| Crystal | Case | Theory | Remark | Result |
|---|---|---|---|---|
| subsurface interstitial O under the Al/Rh-terminated RhAl(110) surface | the most weakly bound atom of an adsorbed layer of 10.6 O atoms/nm² (8 per cell), with the others left on the surface, most stable site up to 2.15 Å deep | rev-vdW-DF2 | the layer reconstructs the surface, and other reconstructions may be lower; a whole plane shifted sideways, so it may depend on the slab's size; metastable, as a structure with another adatom moved lies lower | maximum host-atom displacement induced by all O atoms in the cell 1.59 Å; host-lattice strain energy per cell due to all O atoms 8.01 eV |
| B absorbed interstitially just beneath the NiSi(111) surface with Ni/Si termination | axes b < a < c, 1.3 B atoms/nm², most stable site 2.15 to 4.3 Å deep | rev-vdW-DF2 | - | maximum host-atom displacement 0.32 Å; strain energy in the host matrix 0.60 eV |